Computed values

formula	space group	method	result
BaIn₂Te₂S₂	Cccm	r²SCAN+rVV10	linear pressure coefficient of Eg -28.1 meV/GPa; calculated bandgap volume deformation potential αV 0.78 eV; calculated volume deformation potential of the minimum direct band gap -0.77 eV; bulk modulus −V(∂P/∂V) 27.7 GPa
Sr₃CaRh	C2/m	r²SCAN	dNN(Ca–Rh) 2.78 Å; dNN(Sr–Rh) 2.93 Å